Computed values

1. GeSe (amorphous), reaction Ge-Ge + HCl → Ge-Cl + H-Ge of one molecule with one Ge-Ge bond, at one 2.52 Å bond picked as typical, with the attacked Ge bonded to 4 Ge, and the leaving Ge to 2 Se and 2 Ge at angles of 85°, 114° and 120° to the bond, at the transition state: r2SCAN+rVV10 (remark: a learned potential made the glass; other bonds change too) imaginary normal-mode frequency with the remainder of the glass matrix immobilized 811 cm-1, Ge···Ge separation between the attacked centre and the departing atom 2.98 angstrom, interatomic distance from the attacked Ge center to the Cl of the reacting molecule 3.11 angstrom, distance d(Cl–H) between the molecule's Cl and the H being transferred 1.77 angstrom, Ge(leaving)–H(transferred) distance 1.90 angstrom
2. amorphous HfSiO4, reaction Si-O + HBr → Si-Br + H-O of one molecule with one Si-O bond, at one 1.6 Å bond picked for a low transition state and for a low product, with the attacked Si bonded to 4 O, and the leaving O to 2 Si at an angle of 130° to the bond, at the transition state: r2SCAN+rVV10 (remark: a learned potential made the glass; other bonds change too; the highest of 2 saddles; the attacked bond doesn't fully break; a higher saddle may lie on the way) imaginary normal-mode frequency with the remainder of the glass matrix immobilized 235 cm-1, d(Si–O) between the attacked and leaving atoms 1.63 angstrom, interatomic distance from the attacked Si center to the Br of the reacting molecule 3.36 angstrom, distance d(Br–H) between the molecule's Br and the H being transferred 1.47 angstrom, O(leaving)–H(transferred) distance 1.60 angstrom
3. organosilicate glass (SiCOH) with one methyl group to each Si (modelled as Si22C22O33H66), reaction Si-O + CH3OH → Si-OCH3 + H-O of one molecule with one Si-O bond, at one 1.63 Å bond picked as typical, with the attacked Si bonded to 3 O and 1 C, and the leaving O to 2 Si at an angle of 130° to the bond, at the transition state: r2SCAN+rVV10 (remark: the glass is a bond-switching model) imaginary normal-mode frequency with the remainder of the glass matrix immobilized 448 cm-1, d(Si–O) between the attacked and leaving atoms 1.98 angstrom, interatomic distance from the attacked Si center to the O of the reacting molecule 1.84 angstrom, distance d(O–H) between the molecule's O and the H being transferred 1.10 angstrom, O(leaving)–H(transferred) distance 1.31 angstrom
4. PSG with a 1:8 P:Si atomic ratio (modeled as Si32P4O74), reaction Si-O + CH3OH → Si-OCH3 + H-O of one molecule with one Si-O bond, at one 1.63 Å bond picked for a low transition state and for a low product, with the attacked Si bonded to 4 O, and the leaving O to 2 Si at an angle of 126° to the bond, at the transition state: r2SCAN+rVV10 (remark: the glass is a bond-switching model) imaginary normal-mode frequency with the remainder of the glass matrix immobilized 762 cm-1, d(Si–O) between the attacked and leaving atoms 2.00 angstrom, interatomic distance from the attacked Si center to the O of the reacting molecule 1.75 angstrom, distance d(O–H) between the molecule's O and the H being transferred 1.18 angstrom, O(leaving)–H(transferred) distance 1.23 angstrom
5. amorphous Y2O3, reaction Y-O + H2 → Y-H + H-O of one molecule with one Y-O bond, at one 2.32 Å bond picked for a low transition state, with the attacked Y bonded to 6 O, and the leaving O to 3 Y at angles of 96° and 131° to the bond, at the transition state: r2SCAN+rVV10 (remark: a learned potential made the glass; other bonds change too) imaginary normal-mode frequency with the remainder of the glass matrix immobilized 344 cm-1, d(Y–O) between the attacked and leaving atoms 3.29 angstrom, separation between the Y under attack and the incoming molecule's attacking H 2.50 angstrom, d(H_attacking–H_transferred) 0.91 angstrom, O(leaving)–H(transferred) distance 1.36 angstrom
6. amorphous Si40O70 (SiOₓ, x = 1.75), reaction Si-O + H2 → Si-H + H-O of one molecule with one Si-O bond, at one 1.63 Å bond picked as typical, with the attacked Si bonded to 3 O and 1 Si, and the leaving O to 2 Si at an angle of 144° to the bond, at the transition state: r2SCAN+rVV10 (remark: the glass is a bond-switching model) imaginary normal-mode frequency with the remainder of the glass matrix immobilized 742 cm-1, d(Si–O) between the attacked and leaving atoms 1.93 angstrom, separation between the Si under attack and the incoming molecule's attacking H 1.65 angstrom, d(H_attacking–H_transferred) 1.25 angstrom, O(leaving)–H(transferred) distance 1.08 angstrom
7. As2Se3 (amorphous), reaction As-As + HCl → As-Cl + H-As of one molecule with one As-As bond, at one 2.55 Å bond picked for a low transition state, with the attacked As bonded to 2 Se and 1 As, and the leaving As to 1 Se and 2 As at angles of 85° and 101° to the bond, at the transition state: r2SCAN+rVV10 (remark: a learned potential made the glass; the highest of 2 saddles; a higher saddle may lie on the way) imaginary normal-mode frequency with the remainder of the glass matrix immobilized 86 cm-1, As···As separation between the attacked centre and the departing atom 2.90 angstrom, interatomic distance from the attacked As center to the Cl of the reacting molecule 2.39 angstrom, distance d(Cl–H) between the molecule's Cl and the H being transferred 3.62 angstrom, As(leaving)–H(transferred) distance 1.53 angstrom
8. GeSe2 (amorphous), reaction Se-Se + H2S → Se-SH + H-Se of one molecule with one Se-Se bond, at one 2.34 Å bond picked for a low transition state, with the attacked Se bonded to 1 Se and 1 Ge, and the leaving Se to 1 Se and 1 Ge at an angle of 102° to the bond, at the transition state: r2SCAN+rVV10 (remark: a learned potential made the glass; other bonds change too) imaginary normal-mode frequency with the remainder of the glass matrix immobilized 60 cm-1, Se···Se separation between the attacked centre and the departing atom 3.44 angstrom, interatomic distance from the attacked Se center to the S of the reacting molecule 2.58 angstrom, distance d(S–H) between the molecule's S and the H being transferred 1.51 angstrom, Se(leaving)–H(transferred) distance 1.96 angstrom
9. amorphous Si28B24N54C8H10 cell representing SiBCN with 8 at.% H, reaction Si-C + CH3OH → Si-OCH3 + H-C of one molecule with one Si-C bond, at one 1.82 Å bond picked for a low transition state, with the attacked Si bonded to 3 N and 1 C, and the leaving C to 1 B and 2 Si at angles of 106° and 133° to the bond, at the transition state: r2SCAN+rVV10 (remark: the glass is a bond-switching model; other bonds change too; the attacked bond doesn't fully break) imaginary normal-mode frequency with the remainder of the glass matrix immobilized 1158 cm-1, d(Si–C) between the attacked and leaving atoms 1.91 angstrom, interatomic distance from the attacked Si center to the O of the reacting molecule 2.09 angstrom, distance d(O–H) between the molecule's O and the H being transferred 1.28 angstrom, C(leaving)–H(transferred) distance 1.36 angstrom
10. a-SiC:H with 42 at.% H (modeled as Si40C44H60), reaction Si-C + HCl → Si-Cl + H-C of one molecule with one Si-C bond, at one 1.95 Å bond picked as typical, with the attacked Si bonded to 1 H and 3 C, and the leaving C to 4 Si at angles of 108°, 109° and 110° to the bond, at the transition state: r2SCAN+rVV10 (remark: the glass is a bond-switching model; the highest of 2 saddles; a higher saddle may lie on the way) imaginary normal-mode frequency with the remainder of the glass matrix immobilized 1134 cm-1, d(Si–C) between the attacked and leaving atoms 1.99 angstrom, interatomic distance from the attacked Si center to the Cl of the reacting molecule 3.10 angstrom, distance d(Cl–H) between the molecule's Cl and the H being transferred 1.70 angstrom, C(leaving)–H(transferred) distance 1.43 angstrom
11. ZnSnO3 (amorphous), reaction Zn-O + H2 → Zn-H + H-O of one molecule with one Zn-O bond, at one 2.07 Å bond picked for a low transition state, with the attacked Zn bonded to 4 O, and the leaving O to 3 Zn and 1 Sn at angles of 97°, 111° and 125° to the bond, at the transition state: r2SCAN+rVV10 (remark: a learned potential made the glass; reducing the cations instead may be far more favourable) imaginary normal-mode frequency with the remainder of the glass matrix immobilized 221 cm-1, d(Zn–O) between the attacked and leaving atoms 3.26 angstrom, separation between the Zn under attack and the incoming molecule's attacking H 1.84 angstrom, d(H_attacking–H_transferred) 0.90 angstrom, O(leaving)–H(transferred) distance 1.35 angstrom
12. organosilicate glass (SiCOH) with CH2 as a quarter of its bridges (modelled as Si32C16O48H32), reaction Si-O + CH3OH → Si-OCH3 + H-O of one molecule with one Si-O bond, at one 1.63 Å bond picked for a low transition state, with the attacked Si bonded to 4 O, and the leaving O to 2 Si at an angle of 134° to the bond, at the transition state: r2SCAN+rVV10 (remark: the glass is a bond-switching model) imaginary normal-mode frequency with the remainder of the glass matrix immobilized 107 cm-1, d(Si–O) between the attacked and leaving atoms 1.97 angstrom, interatomic distance from the attacked Si center to the O of the reacting molecule 1.78 angstrom, distance d(O–H) between the molecule's O and the H being transferred 1.34 angstrom, O(leaving)–H(transferred) distance 1.09 angstrom
13. Zn2SiO4 (amorphous), reaction Zn-O + H2 → Zn-H + H-O of one molecule with one Zn-O bond, at one 3.36 Å bond picked for a low transition state, with the attacked Zn bonded to 3 O, and the leaving O to 1 Si and 2 Zn at angles of 65°, 113° and 139° to the bond, at the transition state: r2SCAN+rVV10 (remark: a learned potential made the glass; other bonds change too; reducing the cations instead may be far more favourable; the attacked bond doesn't fully break; a higher saddle may lie on the way) imaginary normal-mode frequency with the remainder of the glass matrix immobilized 495 cm-1, d(Zn–O) between the attacked and leaving atoms 3.05 angstrom, separation between the Zn under attack and the incoming molecule's attacking H 1.71 angstrom, d(H_attacking–H_transferred) 0.97 angstrom, O(leaving)–H(transferred) distance 1.31 angstrom
14. InGaZnO4 (amorphous), reaction Ga-O + H2O → Ga-OH + H-O of one molecule with one Ga-O bond, at one 1.91 Å bond picked for a low transition state, with the attacked Ga bonded to 5 O, and the leaving O to 2 Ga and 1 In at angles of 104° and 105° to the bond, at the transition state: r2SCAN+rVV10 (remark: a learned potential made the glass; other bonds change too; a higher saddle may lie on the way) imaginary normal-mode frequency with the remainder of the glass matrix immobilized 48 cm-1, d(Ga–O) between the attacked and leaving atoms 2.61 angstrom, interatomic distance from the attacked Ga center to the O of the reacting molecule 1.99 angstrom, distance d(O–H) between the molecule's O and the H being transferred 3.07 angstrom, O(leaving)–H(transferred) distance 0.97 angstrom